Calculated properties

| formula | system | method | remark | result |
|---|---|---|---|---|
| O vacancy with added N near the amorphous Al$_{2}$O$_{3}$/amorphous In$_{3}$GaZn$_{2}$O$_{8}$ interface | z = 6.7 Å into amorphous In$_{3}$GaZn$_{2}$O$_{8}$, with z = 0 at interface 2 | HSE06 | one site in one model; a metastable level; the glass itself may hold the carrier; this method missed its lab check | transition level above valence band of amorphous In3GaZn2O8 (0/-1) 1.29 eV |
| an O vacancy with added H near the interface of amorphous HfO2 on amorphous In3GaZn2O8 | 5.1 Å into the amorphous HfO2 from interface 1 | HISS | one site in one model; the passivant doesn't stay bonded at the defect; the same calculation in HSE06 missed its lab check | transition level above valence band of amorphous In3GaZn2O8 (+3/+1) 2.98 eV |